| Crystal | Space group | Theory | Energy of formation [eV per atom] | experiment |
|---|---|---|---|---|
| GaN (gallium mononitride) | - | MS2 | -0.49 | formation enthalpy = -37.7 kcal/mol (N2 equilibrium pressure) |
| β-gallium sesquiselenide | Cc | hybrid DFT (HSE06) | -0.70 | Ga2Se3 (phase not stated): formation enthalpy = -406 kJ/mol |
| WCl6 (tungsten(VI) chloride) | R-3 | hybrid DFT (HSE06) | -0.89 | formation enthalpy = -602.5 kJ/mol (298 K) |
| Sm2Mn3Sb4S12 | C2/m | HSE06, corrected for spin-orbit coupling | -1.01 | - |